Task: estimate the r²SCAN+rVV10 result for Bi2SnIn6 (C2/m).
Answer: density ρ 8.00 g/cc

Task: estimate the r2SCAN result for Cu2O(SO4) (C2/m) (remark: elastically unstable).
Answer: density ρ 4.17 g/cc
Experimentally, it has a density of 4.171 g/cm³ (dolerophanite, 298 K, X-ray diffraction).

Task: estimate the r²SCAN+U result for FeSrSbO5 (C2/c) (remark: elastically unstable).
Answer: density ρ 5.22 g/cc

Q: What does r2SCAN give for AuSn4 (I41/a) (remark: elastically unstable)?
A: The density ρ is 8.55 g/cc.
As measured, AuSn4 (η, PtSn4 type, Aea2) has a density of 9.2 g/cm³.

Task: estimate the r2SCAN result for Ca3As2O8 (C2/m).
Answer: density ρ 3.75 g/cc
As measured, Ca3As2O8 (R3c) has a density of 3.6 g/cm³ (298 K).

Q: What does r²SCAN+rVV10 give for Cs2PdI6 (I4/mmm)?
A: The density ρ is 5.20 g/cc.

Task: estimate the r²SCAN+rVV10 result for Ag3RbTe2 (C2/m) (remark: elastically unstable).
Answer: density ρ 6.55 g/cc

Task: estimate the r2SCAN result for NpF3 (P6_3/mmc).
Answer: density ρ 9.12 g/cc
In experiments on NpF3 (P-3c1), the density is 9.12 g/cm³ (given as specific gravity).

Task: estimate the r2SCAN result for Zn2Co7Sc3 (R-3m).
Answer: density ρ 6.80 g/cc

Q: What does r2SCAN give for NaAlSiO4 (P213)?
A: The density ρ is 2.39 g/cc.
In experiments on NaAlSiO4 (nepheline, hexagonal, P63), the density is 2.623 g/cm³ (298 K).

Q: What does r2SCAN give for SrIrF6 (R-3)?
A: The density ρ is 5.12 g/cc.

Task: estimate the r²SCAN+rVV10 result for Bi3Pd4MgBa2 (P-4m2).
Answer: density ρ 8.90 g/cc

Task: estimate the r2SCAN result for La7Ga3N2 (Cmmm).
Answer: density ρ 6.39 g/cc

Task: estimate the r2SCAN result for Pt2SrSb2 (P4/nmm).
Answer: density ρ 10.2 g/cc

Q: What does r²SCAN+U give for VNbLaO6 (C2)?
A: The density ρ is 5.22 g/cc.

Task: estimate the r2SCAN result for IrRhLaSb2 (P4/nmm).
Answer: density ρ 10.3 g/cc